Simulation summary

Calculations on orthorhombic intermetallic Sm3Rh3Al (Cmcm, orthorhombic) with r2SCAN (remark: 4f moments left out) yield a magnetic moment per atom of 0.0 μ_B/atom.